Computed values

HSE06 hybrid DFT predicts that MgInCl3 (Pnma, #62) has a calculated energy band gap of 2.69 eV. r2SCAN meta-GGA predicts that Sc2CSe (P63/mmc) has a L* value of 71, an a* of -5, a b* value of 6 and a CIELAB chroma of 8.